When MoW2SnS8 (No. 25) is calculated with HSE06+D3(BJ), the near-Fermi-level density of states (DOS, window half-width ≈ 0.4 eV) is 0.128 states/eV per atom.